Calculated properties

- MoV2B6 (P6/mmm), Ti_V center, 1-in-6 replacement: mBEEF (remark: doubtful: it includes the strain energy of another functional's geometry) substitution energy E_sub -1.06 eV
- TiS2I2 (P-1), sheet, 1 layer: r2SCAN CBM depth below vacuum 5.00 eV